DFT results

ScB$_{3}$ (30$\bar{3}$2) surface (P6/mmm) / r2SCAN / surface energy per unit area: 1.7 J/m²
CuGa$_{2}$AsS$_{2}$ (I$\bar{4}$m2) / r2SCAN / net spin moment: 0.0 μ_B/atom
Cu4Au3 (Immm) / r2SCAN / cell volume per atom: 14 Å^3/atom
CaNiC (P4$_{2}$/mmc) / r2SCAN / compression modulus: 100 GPa
PtAu$_{2}$Al$_{6}$ (P$\bar{3}$m1) / r2SCAN / cell volume per atom: 18 Å^3/atom
WAl2C2O (R3m) / r2SCAN / E$_{form}$: -0.5 eV atom⁻¹
pyrite-type SiN$_{2}$ / TASK / computed smallest vertical gap minus fundamental gap at the TASK level: 0.57 eV
PrCuAl (P$\bar{6}$2m) / r2SCAN / compression modulus: 72 GPa
corundum (Al$_{2}$O$_{3}$), temperature: 300 / Boltzmann equation in PBEsol / average lattice thermal conductivity at 300 K from the Boltzmann transport equation (PBEsol): 34.68 W/m·K / smallest principal value of the PBEsol BTE lattice thermal conductivity tensor at 300 K: 33.69 W/m·K / max/min anisotropy ratio of κ$_{lat}$ at 300 K from Boltzmann transport calculations using the PBEsol functional: 1.09 / mean relative phonon linewidth at 300 K (BTE, PBEsol): 0.75 % / fraction of lattice thermal conductivity due to wave-like tunneling at 300 K from the Boltzmann transport equation with PBEsol: 1.85 %; vs measured: thermal conductivity 36 W/(m K) (corundum (sapphire), 298 K)
MgCd$_{2}$GeTe$_{2}$Se$_{2}$ (R3m) / r²SCAN+rVV10 / compression modulus: 46 GPa
GaN (P42/mnm) / HSE06 / E$_{form}$: -0.5 eV atom⁻¹; vs measured: GaN (P63mc): formation enthalpy -160 kJ/mol
SrZn2As2 (P-3m1), temperature: 600, bands: hse06, carriers: electrons, doping: 19 / strained cells' stresses (r²SCAN) / P-wave modulus M as provided to AMSET: 113 GPa
Ti$_{3}$CdN (Pm$\bar{3}$m) / r2SCAN / net spin moment: 0.0 μ_B/atom
BaAs$_{2}$O$_{6}$ (11$\bar{2}$2) surface (P$\bar{3}$1m) / r2SCAN / surface energy per unit area: 0.6 J/m²
Ca$_{5}$Sm$_{2}$Rh (1 0 0) surface (C2/m) / PBEsol / surface energy per unit area: 0.5 J/m²
Sc$_{2}$HfS$_{5}$ (C2/m) / r²SCAN+rVV10 / cell volume per atom: 22 Å^3/atom